DFT results

Q: What does r2SCAN+rVV10 give for the reaction Et2S → C2H5S* + C2H5* (Et2S = diethyl sulfide) on pristine Mo(110) (simulation cell cross-section 1.12 nm²)?
A: The Bader charge of the reacting Mo atom at the transition state is 0.24 e, the Bader charge of the reacting S atom at the transition state is -0.56 e and the Bader charge of the reacting C atom at the transition state is -0.20 e.